## Ag2AlGaTe4 (I-4)
r2SCAN results
density: 5.569 g/cm³
mean distance to the nearest neighbour: 2.675 Å
lattice constant a: 6.364 Å
lattice constant c: 12.12 Å
mean distance from Ga to its 4 nearest neighbours: 2.644 Å
mean distance from Al to its 4 nearest neighbours: 2.635 Å

## CrB, (001)-oriented film, about 9 Å thick
r2SCAN results
remark: doubtful
calculated band gap: 0.00 eV

## Lu2ScAlO6 (R3)
PBEsol results
formation energy: -3.41 eV per atom

## CdCl2 (R-3m)
LDA results
formation energy: -1.32 eV per atom
measured: formation enthalpy -391.5 kJ/mol, or -1.353 eV/atom (C19, 298.15 K)